Relaxed structures from a DFT study of Cu on Ge's site in Ge (Fd-3m); at the measured lattice

They can include metastable forms, forms that only their symmetry keeps from distorting, and reference structures, such as a clean host or a free molecule. Many lattices were held, and may come from another functional. Learned potentials proposed many of the starting structures, and made any amorphous part.

A supercell with the defect (1 Cu and 215 Ge atoms, charge -1, net moment 2 μB), relaxed in HSE06:
216
Lattice="-16.9712 0.0001 0 -0.0001 16.9732 0 0 0 -16.9735" pbc="T T T"
Ge -16.312 11.976 -16.367
Ge -16.267 0.704 -16.268
Ge -10.606 0.708 -16.268
Ge -4.947 0.706 -16.266
Ge -13.441 3.54 -16.266
Ge -7.783 3.531 -16.266
Ge -2.121 3.543 -16.266
Ge -16.28 6.393 -16.259
Ge -10.608 6.368 -16.266
Ge -4.959 6.356 -16.268
Ge -13.451 9.196 -16.267
Ge -7.772 9.194 -16.266
Ge -2.056 9.259 -16.327
Ge -10.61 12.02 -16.268
Ge -4.922 12.007 -16.26
Ge -7.775 14.846 -16.266
Ge -2.119 14.836 -16.267
Ge -13.429 14.858 -16.273
Ge -12.024 2.123 -14.854
Ge -6.364 2.121 -14.852
Ge -0.706 2.125 -14.855
Ge -14.858 4.964 -14.86
Ge -9.194 4.951 -14.852
Ge -12.025 7.785 -14.857
Ge -0.763 7.788 -14.859
Ge -14.882 10.626 -14.883
Ge -9.19 10.609 -14.856
Ge -3.528 10.552 -14.86
Ge -12.025 13.437 -14.856
Ge -6.351 13.429 -14.86
Ge -0.69 13.405 -14.883
Ge -14.85 16.262 -14.856
Ge -9.192 16.264 -14.854
Ge -3.53 16.262 -14.857
Ge -3.539 4.953 -14.848
Ge -6.362 7.776 -14.848
Ge -16.279 9.187 -13.464
Ge -2.129 12.007 -13.464
Ge -13.438 0.707 -13.439
Ge -7.778 0.704 -13.438
Ge -2.122 0.706 -13.44
Ge -16.267 3.541 -13.439
Ge -10.61 3.536 -13.438
Ge -4.95 3.533 -13.437
Ge -13.44 6.369 -13.44
Ge -7.782 6.365 -13.437
Ge -2.119 6.354 -13.427
Ge -10.608 9.194 -13.44
Ge -4.961 9.196 -13.427
Ge -13.447 12.019 -13.447
Ge -7.774 12.02 -13.44
Ge -16.268 14.84 -13.447
Ge -10.607 14.849 -13.439
Ge -4.947 14.847 -13.44
Ge -14.852 2.125 -12.028
Ge -9.192 2.122 -12.025
Ge -3.535 2.121 -12.023
Ge -0.712 4.944 -12.015
Ge -12.024 4.954 -12.026
Ge -6.363 4.952 -12.024
Ge -14.859 7.789 -12.034
Ge -9.194 7.78 -12.023
Ge -3.539 7.777 -12.024
Ge -12.024 10.608 -12.029
Ge -6.371 10.603 -12.015
Ge -0.708 10.608 -12.038
Ge -14.852 13.435 -12.027
Ge -9.19 13.435 -12.028
Ge -3.527 13.428 -12.034
Ge -12.022 16.266 -12.027
Ge -6.361 16.263 -12.026
Ge -0.708 16.263 -12.029
Ge -16.263 0.707 -10.611
Ge -10.608 0.706 -10.609
Ge -4.949 0.704 -10.608
Ge -13.438 3.537 -10.61
Ge -7.778 3.536 -10.609
Ge -2.121 3.531 -10.604
Ge -16.266 6.367 -10.613
Ge -10.611 6.366 -10.608
Ge -4.951 6.364 -10.605
Ge -13.44 9.194 -10.612
Ge -7.784 9.194 -10.604
Ge -2.121 9.195 -10.615
Ge -16.269 12.018 -10.613
Ge -10.607 12.024 -10.611
Ge -4.948 12.021 -10.613
Ge -7.777 14.849 -10.61
Ge -2.122 14.847 -10.612
Ge -13.437 14.851 -10.611
Ge -12.022 2.124 -9.195
Ge -6.362 2.122 -9.194
Ge -0.71 2.121 -9.193
Ge -14.852 4.956 -9.196
Ge -9.192 4.953 -9.194
Ge -3.535 4.95 -9.193
Ge -12.023 7.783 -9.194
Ge -6.364 7.78 -9.192
Ge -0.707 7.784 -9.197
Ge -14.851 10.61 -9.195
Ge -9.193 10.606 -9.193
Ge -3.531 10.609 -9.197
Ge -12.02 13.437 -9.197
Ge -6.359 13.435 -9.196
Ge -0.705 13.436 -9.195
Ge -14.85 16.267 -9.197
Ge -9.191 16.265 -9.195
Ge -3.533 16.264 -9.194
Ge -13.436 0.707 -7.779
Ge -7.778 0.706 -7.778
Ge -2.12 0.708 -7.78
Ge -16.263 3.539 -7.779
Ge -10.608 3.537 -7.778
Ge -4.949 3.536 -7.776
Ge -13.439 6.367 -7.778
Ge -7.779 6.366 -7.776
Ge -2.122 6.367 -7.779
Ge -16.268 9.196 -7.776
Ge -10.606 9.195 -7.78
Ge -4.947 9.194 -7.779
Ge -13.436 12.023 -7.78
Ge -7.776 12.023 -7.779
Ge -2.119 12.019 -7.776
Ge -4.948 14.848 -7.778
Ge -16.264 14.851 -7.781
Ge -10.607 14.851 -7.779
Ge -14.85 2.125 -6.365
Ge -9.191 2.123 -6.364
Ge -3.533 2.122 -6.363
Ge -12.022 4.955 -6.364
Ge -6.361 4.954 -6.362
Ge -0.708 4.956 -6.362
Ge -14.851 7.783 -6.361
Ge -9.192 7.782 -6.363
Ge -3.531 7.784 -6.361
Ge -12.015 10.61 -6.371
Ge -6.359 10.607 -6.362
Ge -0.704 10.612 -6.355
Ge -14.85 13.437 -6.366
Ge -9.189 13.437 -6.365
Ge -3.532 13.436 -6.361
Ge -12.021 16.266 -6.364
Ge -6.36 16.265 -6.364
Ge -0.705 16.272 -6.371
Ge -16.264 0.708 -4.95
Ge -13.428 9.2 -4.959
Ge -10.606 12.023 -4.95
Ge -2.115 14.859 -4.959
Ge -10.607 0.707 -4.95
Ge -4.948 0.706 -4.947
Ge -13.437 3.539 -4.949
Ge -7.777 3.537 -4.948
Ge -2.122 3.54 -4.945
Ge -16.269 6.377 -4.938
Ge -10.608 6.367 -4.947
Ge -4.947 6.368 -4.945
Ge -7.775 9.193 -4.945
Ge -2.12 9.195 -4.936
Ge -16.258 12.028 -4.942
Ge -4.939 12.018 -4.939
Ge -13.437 14.85 -4.949
Ge -7.776 14.85 -4.949
Ge -12.021 2.125 -3.535
Ge -6.359 2.124 -3.534
Ge -0.705 2.123 -3.535
Ge -14.853 4.956 -3.534
Ge -9.19 4.955 -3.534
Ge -3.527 4.963 -3.527
Ge -12.025 7.784 -3.535
Ge -6.352 7.788 -3.527
Ge -0.689 7.814 -3.503
Ge -14.85 10.594 -3.537
Ge -9.191 10.61 -3.535
Ge -3.504 10.627 -3.504
Ge -12.02 13.436 -3.535
Ge -6.359 13.435 -3.534
Ge -0.722 13.437 -3.535
Ge -14.851 16.267 -3.535
Ge -9.189 16.267 -3.535
Ge -3.531 16.262 -3.535
Ge -13.436 0.708 -2.122
Ge -7.776 0.707 -2.123
Ge -2.119 0.704 -2.118
Ge -16.269 3.541 -2.117
Ge -10.608 3.539 -2.123
Ge -4.949 3.541 -2.119
Ge -13.449 6.376 -2.117
Ge -7.773 6.366 -2.119
Ge -2.128 6.393 -2.105
Ge -10.61 9.196 -2.118
Ge -4.922 9.188 -2.106
Ge -16.311 9.3 -2.078
Ge -13.446 12.028 -2.126
Ge -7.774 12.017 -2.117
Ge -2.019 11.976 -2.077
Ge -16.257 14.842 -2.127
Ge -4.939 14.838 -2.117
Ge -10.606 14.851 -2.122
Ge -14.851 2.124 -0.709
Ge -9.193 2.121 -0.704
Ge -3.532 2.124 -0.708
Ge -6.37 4.945 -0.701
Ge -12.025 4.957 -0.707
Ge -0.707 4.966 -0.707
Ge -14.883 7.815 -0.725
Ge -9.19 7.783 -0.708
Ge -12.032 10.612 -0.71
Ge -6.348 10.608 -0.708
Cu -0.726 10.588 -0.689
Ge -14.853 13.435 -0.691
Ge -9.191 13.436 -0.709
Ge -3.502 13.404 -0.725
Ge -12.016 16.271 -0.709
Ge -6.358 16.262 -0.707
Ge -0.703 16.255 -0.711
Ge -3.526 7.791 -0.65

A supercell with the defect (1 Cu and 215 Ge atoms, charge -1), relaxed in HSE06:
216
Lattice="-16.9712 0.0001 0 -0.0001 16.9732 0 0 0 -16.9735" pbc="T T T"
Ge -2.158 3.468 -16.361
Ge -16.315 0.66 -16.346
Ge -10.61 0.705 -16.266
Ge -4.946 0.743 -16.297
Ge -13.448 3.524 -16.277
Ge -7.782 3.538 -16.263
Ge -16.276 6.352 -16.277
Ge -10.612 6.361 -16.265
Ge -4.954 6.366 -16.267
Ge -13.44 9.188 -16.265
Ge -7.78 9.19 -16.263
Ge -2.123 9.192 -16.266
Ge -16.26 12.018 -16.261
Ge -10.609 12.018 -16.262
Ge -4.951 12.014 -16.26
Ge -13.43 14.844 -16.262
Ge -7.792 14.849 -16.258
Ge -2.075 14.854 -16.294
Ge -12.027 2.121 -14.855
Ge -6.371 2.115 -14.854
Ge -0.728 2.094 -14.916
Ge -14.858 4.942 -14.863
Ge -3.533 4.917 -14.898
Ge -12.024 7.775 -14.852
Ge -0.708 7.773 -14.857
Ge -6.362 13.439 -14.852
Ge -0.713 13.428 -14.851
Ge -14.872 16.267 -14.887
Ge -3.527 16.27 -14.904
Ge -9.198 4.949 -14.85
Ge -6.363 7.78 -14.847
Ge -14.851 10.602 -14.849
Ge -9.189 10.609 -14.849
Ge -3.535 10.604 -14.846
Ge -12.017 13.436 -14.845
Ge -9.198 16.266 -14.844
Ge -13.45 0.702 -13.451
Ge -2.128 0.7 -13.463
Ge -16.287 3.513 -13.475
Ge -4.947 3.53 -13.451
Ge -2.126 6.344 -13.457
Ge -4.936 14.865 -13.461
Ge -7.783 0.708 -13.434
Ge -10.611 3.533 -13.435
Ge -13.442 6.358 -13.441
Ge -7.778 6.361 -13.436
Ge -16.266 9.189 -13.434
Ge -10.608 9.192 -13.438
Ge -4.949 9.192 -13.429
Ge -13.439 12.022 -13.434
Ge -7.775 12.024 -13.433
Ge -2.119 12.017 -13.432
Ge -16.267 14.852 -13.448
Ge -10.607 14.851 -13.427
Ge -14.866 2.116 -12.041
Ge -9.192 2.12 -12.02
Ge -3.53 2.117 -12.036
Ge -12.027 4.948 -12.024
Ge -6.357 4.946 -12.028
Ge -0.712 4.933 -12.042
Ge -14.852 7.774 -12.024
Ge -9.192 7.78 -12.024
Ge -3.536 7.77 -12.026
Ge -12.021 10.609 -12.023
Ge -6.36 10.614 -12.016
Ge -0.709 10.608 -12.019
Ge -14.853 13.443 -12.025
Ge -9.185 13.44 -12.015
Ge -3.533 13.448 -12.033
Ge -12.028 16.265 -12.022
Ge -6.353 16.268 -12.033
Ge -0.711 16.27 -12.035
Ge -16.273 0.707 -10.608
Ge -10.605 0.71 -10.607
Ge -4.944 0.708 -10.609
Ge -13.448 3.531 -10.619
Ge -7.773 3.533 -10.608
Ge -2.122 3.528 -10.608
Ge -16.269 6.353 -10.618
Ge -10.609 6.364 -10.61
Ge -4.946 6.356 -10.605
Ge -13.437 9.192 -10.609
Ge -7.776 9.195 -10.606
Ge -2.118 9.194 -10.607
Ge -16.267 12.028 -10.605
Ge -10.606 12.025 -10.606
Ge -4.943 12.037 -10.606
Ge -13.444 14.855 -10.602
Ge -7.764 14.858 -10.605
Ge -2.121 14.857 -10.609
Ge -12.026 2.121 -9.205
Ge -6.353 2.123 -9.189
Ge -0.709 2.121 -9.185
Ge -14.857 4.944 -9.198
Ge -3.531 4.945 -9.188
Ge -9.189 4.95 -9.199
Ge -12.022 7.779 -9.195
Ge -6.36 7.78 -9.196
Ge -0.708 7.776 -9.204
Ge -14.85 10.613 -9.197
Ge -9.191 10.611 -9.193
Ge -3.534 10.623 -9.189
Ge -12.021 13.441 -9.194
Ge -6.352 13.449 -9.181
Ge -0.707 13.45 -9.187
Ge -14.857 16.271 -9.187
Ge -9.18 16.267 -9.19
Ge -3.525 16.277 -9.187
Ge -13.434 0.713 -7.783
Ge -7.762 0.714 -7.761
Ge -2.12 0.711 -7.753
Ge -16.265 3.536 -7.768
Ge -10.612 3.538 -7.791
Ge -4.937 3.527 -7.76
Ge -13.44 6.361 -7.785
Ge -7.776 6.365 -7.78
Ge -2.117 6.368 -7.784
Ge -16.264 9.192 -7.788
Ge -10.606 9.195 -7.778
Ge -4.946 9.198 -7.78
Ge -13.437 12.027 -7.778
Ge -7.773 12.029 -7.777
Ge -2.116 12.044 -7.756
Ge -16.275 14.865 -7.757
Ge -10.604 14.856 -7.779
Ge -4.934 14.869 -7.755
Ge -14.844 2.116 -6.362
Ge -9.201 2.125 -6.371
Ge -12.019 4.952 -6.372
Ge -6.361 4.952 -6.365
Ge -0.714 4.958 -6.364
Ge -14.85 7.783 -6.371
Ge -9.189 7.782 -6.367
Ge -3.534 7.78 -6.37
Ge -12.02 10.613 -6.366
Ge -6.358 10.614 -6.366
Ge -0.705 10.604 -6.368
Ge -14.851 13.441 -6.363
Ge -9.189 13.442 -6.366
Ge -12.023 16.268 -6.369
Ge -3.512 2.136 -6.324
Ge -3.521 13.475 -6.319
Ge -6.336 16.28 -6.327
Ge -0.695 16.293 -6.321
Ge -10.611 0.707 -4.951
Ge -13.434 3.541 -4.957
Ge -7.792 3.542 -4.957
Ge -16.26 6.366 -4.956
Ge -10.61 6.369 -4.955
Ge -13.435 9.194 -4.955
Ge -7.775 9.199 -4.95
Ge -2.122 9.191 -4.95
Ge -16.263 12.018 -4.952
Ge -4.903 0.719 -4.873
Ge -16.273 0.766 -4.911
Ge -2.063 3.529 -4.915
Ge -4.945 6.364 -4.949
Ge -10.604 12.027 -4.95
Ge -4.943 12.03 -4.94
Ge -13.439 14.858 -4.947
Ge -7.773 14.858 -4.941
Ge -2.113 14.916 -4.859
Ge -12.027 2.122 -3.537
Ge -6.376 2.147 -3.535
Ge -3.536 4.937 -3.546
Ge -14.83 4.969 -3.541
Ge -9.2 4.957 -3.54
Ge -12.015 7.788 -3.54
Ge -6.362 7.781 -3.539
Ge -0.707 7.774 -3.538
Ge -14.847 10.605 -3.538
Ge -9.192 10.61 -3.536
Ge -3.53 10.609 -3.532
Ge -12.021 13.44 -3.538
Ge -6.375 13.428 -3.529
Ge -0.684 13.438 -3.526
Ge -14.866 16.265 -3.54
Ge -9.194 16.271 -3.533
Ge -0.773 2.063 -3.433
Ge -3.518 16.311 -3.363
Ge -16.255 3.543 -2.177
Ge -13.445 0.704 -2.125
Ge -7.774 0.708 -2.118
Cu -2.088 0.732 -2.076
Ge -10.611 3.535 -2.123
Ge -4.993 3.581 -2.105
Ge -13.425 6.376 -2.127
Ge -7.801 6.384 -2.125
Ge -2.125 6.354 -2.126
Ge -16.267 9.191 -2.122
Ge -10.604 9.195 -2.124
Ge -4.95 9.192 -2.12
Ge -13.416 11.999 -2.122
Ge -7.785 12.017 -2.113
Ge -2.121 12.029 -2.116
Ge -16.217 14.812 -2.09
Ge -4.969 14.834 -2.094
Ge -10.609 14.851 -2.119
Ge -3.58 2.046 -0.883
Ge -0.775 16.235 -0.868
Ge -14.877 2.121 -0.727
Ge -9.194 2.124 -0.708
Ge -12.028 4.949 -0.71
Ge -0.706 4.923 -0.731
Ge -6.399 4.986 -0.706
Ge -14.852 7.773 -0.71
Ge -9.203 7.787 -0.706
Ge -3.532 7.776 -0.711
Ge -12.012 10.595 -0.705
Ge -6.364 10.605 -0.703
Ge -0.705 10.609 -0.707
Ge -14.811 13.401 -0.703
Ge -9.198 13.435 -0.703
Ge -3.534 13.432 -0.686
Ge -12.025 16.268 -0.71
Ge -6.375 16.263 -0.686
